DFT (LDA) gives a two-dimensional (2D) nanosheet of CdI2-type SiS2 (1 layer) a hole conductivity effective mass (directional harmonic mean) of 0.318 m0.
DFT (LDA) predicts that a two-dimensional (2D) nanosheet of HgTeCl [P-1] (1 layer) has a hole conductivity effective mass (directional harmonic mean) of 0.271 m0.
mTASK predicts that CdZn2STeSe [Cm] has a hole conductivity effective mass (directional harmonic mean) of 0.344 m0.
DFT (r2SCAN) gives MgTeMoO6 [P21212] (remark: doubtful) a hole conductivity effective mass (directional harmonic mean) of 3.418 m0.
DFT (r2SCAN) gives CsThS2F [P21/m] (remark: doubtful) a hole conductivity effective mass (directional harmonic mean) of 2.526 m0.
HISS predicts that CsScCdBr6 [P312] (remark: doubtful) has a hole conductivity effective mass (directional harmonic mean) of 3.865 m0.
DFT-PBEsol predicts that rutile HfO2 [P42/mnm] has a hole conductivity effective mass (directional harmonic mean) of 1.942 m0.
hybrid DFT (HSE06) predicts that CdHfN2 [P3m1] has a hole conductivity effective mass (directional harmonic mean) of 0.405 m0.
HLE17 predicts that ScInTe3 [Cmc21] has a hole conductivity effective mass (directional harmonic mean) of 0.484 m0.
DFT-PBEsol gives CuIn2Se3Cl [Cm] (remark: doubtful: the gap is so narrow that the bands may be inverted) a hole conductivity effective mass (directional harmonic mean) of 0.550 m0.
TM gives Ag2In2SSe3 [C2] (remark: doubtful: this method may have relaxed the cell to another structure than the given one) a hole conductivity effective mass (directional harmonic mean) of 0.281 m0.
rMS-RPBEl predicts that a two-dimensional (2D) nanosheet of scandium sulfide (Sc2S3) [P-3m1] (2 layers) has a hole conductivity effective mass (directional harmonic mean) of 1.132 m0.
DFT (r2SCAN) gives ordered In0.25Al0.75As0.125P0.125Sb0.75 [Cm] a hole conductivity effective mass (directional harmonic mean) of 0.166 m0 and an enthalpy of mixing ΔH_mix from the Pm end members InAl3AsSb3 and InAl3PSb3 of 0.131 meV per atom.
hybrid DFT (HSE06) predicts that lead copper fluoride (PbCuF4) [C2/m] has a hole conductivity effective mass (directional harmonic mean) of 1.912 m0 and a max. atomic spin moment ms of 0.799 Bohr magnetons.
AK13 predicts that ordered In2Al2.5Ga0.5As4Bi [C2] has a hole conductivity effective mass (directional harmonic mean) of 0.203 m0.
DFT (r2SCAN) predicts that potassium silver arsenide (K3Ag3As2) [R-3m] has a hole conductivity effective mass (directional harmonic mean) of 0.580 m0, a G_Hill of 12.09 GPa, a VRH Young's modulus of 31.50 GPa, an elastic stiffness coefficient c11 of 45.90 GPa, an elastic stiffness coefficient c12 of 13.71 GPa and an elastic stiffness coefficient c13 of 17.95 GPa.
DFT (r2SCAN) gives C16N8H48BrCl3 [P1] (remark: doubtful) a hole conductivity effective mass (directional harmonic mean) of 4.973 m0.
HSE06+D3(BJ) gives ordered SnS0.25Se1.75 [Cm] (remark: doubtful) a hole conductivity effective mass (directional harmonic mean) of 0.432 m0.
BEEF-vdW predicts that SrAg2TeS [Cmcm] has a hole conductivity effective mass (directional harmonic mean) of 0.246 m0.
r2SCAN+D3(BJ)-ATM gives CaZnO2 [Pnma] a hole conductivity effective mass (directional harmonic mean) of 1.329 m0.
DFT (r2SCAN) gives Mg4Zn4Te3Se5 [P1] a hole conductivity effective mass (directional harmonic mean) of 0.459 m0 and an enthalpy of mixing ΔH_mix from the Pm end members MgZnTe2 and MgZnSe2 of 16.14 meV per atom.
BLYP+D3(BJ) gives Ga8SeS7 [Cm] a hole conductivity effective mass (directional harmonic mean) of 0.422 m0.
DFT (r2SCAN) gives ordered Mg0.5Cd0.5S0.5Te0.25Se0.25 [Pm] a hole conductivity effective mass (directional harmonic mean) of 0.525 m0, a G_Hill of 16.26 GPa, a VRH Young's modulus of 44.15 GPa, an enthalpy of mixing ΔH_mix from the Pmc21 end members MgCdSSe and MgCdSTe of 8.829 meV per atom, a VRH Poisson's ratio of 0.357 and a polycrystalline longitudinal sound velocity of 4.204 km s⁻¹.
DFT-PBEsol gives MgBeSe2 [I-42d] a hole conductivity effective mass (directional harmonic mean) of 0.471 m0, a G_Hill of 26.92 GPa, a VRH Young's modulus of 70.50 GPa, an elastic stiffness coefficient c11 of 93.83 GPa and an elastic stiffness coefficient c12 of 48.43 GPa.
DFT (LDA) predicts that GaSiO3 [P-31m] has a hole conductivity effective mass (directional harmonic mean) of 0.576 m0.
WC gives strontium magnesium zinc fluoride (SrMgZn2F8) [Cmmm] (remark: doubtful) a hole conductivity effective mass (directional harmonic mean) of 2.277 m0.
HISS gives Ag3Hg2In3Te6Se2 [P1] a hole conductivity effective mass (directional harmonic mean) of 0.197 m0 and an enthalpy of mixing ΔH_mix from the P-4 end members Ag3Hg2In3Te8 and Ag3Hg2In3Se8 of 9.751 meV per atom.
rev-vdW-DF2 gives a two-dimensional (2D) nanosheet of β-InSe (2 layers) a hole conductivity effective mass (directional harmonic mean) of 2.097 m0.
DFT-PBEsol gives MgPb2SnSe2S2 [P21/m] (remark: doubtful: the gap is so narrow that the bands may be inverted) a hole conductivity effective mass (directional harmonic mean) of 0.174 m0.
DFT-PBEsol predicts that sodium lithium ruthenium oxide (Na2Li3RuO4) [C2] has a hole conductivity effective mass (directional harmonic mean) of 2.200 m0, a max. atomic spin moment ms of 2.114 Bohr magnetons and an enthalpy of mixing ΔH_mix from the C2/m end members Li5RuO4 and Na5RuO4 of 42.27 meV per atom.
DFT (LDA) gives CsAgS3 [C2/c] (remark: doubtful) a hole conductivity effective mass (directional harmonic mean) of 1.335 m0.
DFT (r2SCAN) gives BiSbO4 [I41/a] a hole conductivity effective mass (directional harmonic mean) of 1.426 m0.